Calculated properties

compound  space group  system  functional  remark  result
a-InGaZnO₄ (6.9 OH/nm²)  -  band of the O-H stretch of OH bonded to Hf and In (one mode per cell) at the reacting site after the step O-HfCl3* + H2O → O-HfCl2(OH)* + HCl (earlier: HfCl4 binds at O-H and loses Cl as HCl), 1.2 nm² cell  r2SCAN+rVV10  such values missed their lab check in r2SCAN+rVV10; one small patch, and a learned potential made the glass; other bonds also changed, which the equation doesn't show; the product may have lower forms  harmonic wavenumber 3759 cm-1; anharmonic wavenumber (Morse estimate) 3570 cm-1; harmonic wavenumber with D in place of H 2736 cm-1
vapor-phase conversion of CuI into CuH(OH)I via H₂O oxidative addition  -  -  CCSD(T)//ωB97X-D3(BJ)  the same calculation in ωB97M-V missed its lab check on activation energies; a large T1 diagnostic; part of the path wasn't followed, so the barrier may be higher; its basis overbinds saddles with such heavy atoms, so the barrier is probably too low  activation enthalpy at 298 K (from separated reactants, triplet path) 302.8 kJ/mol
zinc-blende Si₀.₅Ge₀.₅  -  tungsten interstitial defect, an ordered alloy, charge +1, spin 1/2, about C3v symmetry, nucleus: W with 4 Si at 2.44 to 2.52 Å and 6 Ge at 2.79 to 2.87 Å, part of the defect and with the most spin  HSE06  sensitive to the k-mesh  net spin on the atom (in its Voronoi cell) 0.404 electrons; net s spin on the atom (in its PAW sphere) 0.027 electrons; net p spin on the atom (in its PAW sphere) 0.001 electrons; net d spin on the atom (in its PAW sphere) 0.329 electrons
cleavage of adsorbed SiH₃N(CH₃)₂ to adsorbed N(CH₃)₂ plus adsorbed SiH₃ on Si-terminated MnP-type RhSi(011) (b < a < c) precovered to 12.6 Si per nm²  -  1.58 nm² cell  rev-vdW-DF2  the surface itself rearranges; the search may have missed a lower arrangement of the layer; DFT didn't follow the whole path  N-Si distance in the transition state (breaking bond) 2.55 Å; magnitude of the transition state's imaginary frequency (rigid slab) 91 cm-1; net Bader charge on the adsorbate in the transition state -0.52 e; zero-point correction to the forward barrier -0.05 eV
amorphous In-Ga oxide (In:Ga = 1:5)  -  O atom (neighbours Ga at 1.89 Å (which has 4 O), Ga at 1.90 Å (4 O), Ga at 2.02 Å (4 O); 1.98 Å from the defect) at an O vacancy (charge 0; the missing O was bonded to 3 Ga; nearest metals Ga at 1.5 Å, Ga at 1.7 Å, Ga at 1.9 Å, Ga at 3.6 Å and Ga at 3.6 Å), 1 eV broadening, energy scale calibrated to ZnO's measured peak  r2SCAN with half a core hole  such values missed their lab check; a learned potential made the glass  peak energy of the O K-edge absorption (5th of 5 peaks) 541.6 eV
a Si vacancy with added 2 H near the interface of amorphous SiO2 on amorphous InGaZnO4  -  1.8 Å into the amorphous SiO2 from interface 1  TASK  one site in one model; a metastable level in HSE06; includes a wider rearrangement of the stack; the same calculation in HSE06 missed its lab check  transition level above valence band of amorphous InGaZnO4 (+2/+1) 1.27 eV; transition level above valence band of amorphous InGaZnO4 (+1/0) 0.86 eV
reaction Ni(EtCp)* + H* → Ni* + EtCpH* on Al-terminated NiAl(100)  -  EtCpH: 1-ethylcyclopentadiene  optB88-vdW//rev-vdW-DF2  this method puts whole depositions too far uphill  reaction energy (each species adsorbed separately) 0.06 eV
the reaction CHNH2* → NH2* + CH* on Si/Ti-terminated Ti5Si3(0001)  -  -  RPBE//rev-vdW-DF2  the program warned about an electronic state  activation barrier from the adsorbed reactant 0.67 eV
H₂ on the Al-terminated (110) surface of Al₃Ta precovered with 6.5 I/nm²  -  1.4 nm² cell  rev-vdW-DF2  this method missed its lab check on clean surfaces; the layer has a lower arrangement that the search missed  adsorption energy (negative if bound) -0.05 eV; change in adsorption energy from the clean surface (positive if weaker) 0.01 eV
reaction Cu(hfac)2* + O* → Cu(hfac)* + CF3C(O)2CHC(CF3)O* on Cu(111)  -  hfac: hexafluoroacetylacetonate  RPBE//rev-vdW-DF2  only an estimate, as no saddle converged  activation barrier from the separately adsorbed reactants 1.77 eV
Mo (molybdenum)  Im3̄m  pair of boron and nitrogen interstitials, 108-site supercell, 2.86 Å apart, sharing 2 host neighbours, B beside 6 Mo, N beside 6 Mo  r²SCAN  -  change in the relaxation volume on pairing -0.8 Å³; largest displacement of a host atom 0.45 Å; Bader charge of B -0.98 e; shortest B-Mo distance 2.00 Å; Bader charge of N -1.49 e; shortest N-Mo distance 1.96 Å
YAG (YAG)  Ia3̄d  silver substitutional on aluminum, on the 16a site with 6 O neighbours at a mean 1.92 Å  DD-RSH-CAM  -  zero phonon line (hole capture at charge -2) 4.55 eV; relaxation energy (hole capture at charge -2) 1.46 eV; mean phonon energy (hole capture at charge -2) 61 meV; lower bound on the Huang Rhys factor (hole capture at charge -2) 24.0; classical barrier to nonradiative capture (hole capture at charge -2) 1.64 eV; emission peak if radiative (hole capture at charge -2) 3.09 eV
TaN (tantalum nitride)  P6̄m2  S at a vacancy trap on the N sublattice, S next to 6 Ta and 8 N, including the vacancy's formation, S taken from H2S with release of H2, removed N referred to the pure element  r²SCAN  not checked against measurements  solution energy (without zero-point energy) 3.14 eV; solution energy (with zero-point energy) 3.09 eV
a-In-Ga-O (cation ratio In:Ga = 2:1)  -  O atom (bonded to 3 Ga; 3.96 Å from the defect) at interstitial H (charge -1; as H on metal; nearest metals Ga at 1.6 Å, In at 2.5 Å, In at 2.8 Å, In at 3.0 Å and Ga at 3.2 Å)  r²SCAN  not checked against measurements; a learned potential made the glass; usually not the lowest form at this charge; without the cell's charged background, about 0.2 eV higher per unit of positive charge; with the core hole its sign may differ  initial-state O 1s binding-energy shift (relative to its element's mean in the defect-free film) 0.46 eV; initial-state O 1s binding-energy shift (relative to the same atom without the defect) 0.00 eV
o-hafnia  Pca2₁  zirconium substitutional on hafnium paired with a lanthanum substitutional on hafnium, charge 0, spin 1/2, about C1 symmetry, nucleus: O with 1 O at 2.08 Å, 2 Hf at 2.09 to 2.10 Å and 1 La at 2.32 Å, with the most spin  r2SCAN on HSE06 geometries  a lower, rearranged state exists; the electron may be partly the host's own  quadrupole coupling eQVzz/h of ¹⁷O -8.00 MHz; net spin on the atom (in its Voronoi cell) 0.488 electrons
reaction of AlH(CH₃)Cl with HCl to form AlHCl₂ and CH₄ in the gas phase  -  -  ωB97X-D3(BJ)  -  activation entropy at 298 K and 1 bar (from separated reactants, singlet path) -144.7 J/(mol K); zero-point contribution to the activation enthalpy (from separated reactants, singlet path) 2.7 kJ/mol